Within optB86b-vdW, Ag substituting for Pt (10-fold site) in YScPt2 [P21/m] (1 in 16) (remark: doubtful: it includes the strain energy of another functional's geometry) is found to have an energy of substitution of 1.86 eV.

The (110) surface of Ag4Zn [C2/m] (10.2 Å film) was studied in HSEsol, where its DOS near E<sub>F</sub> (about ±0.2 eV) equals 0.271 states/eV per atom.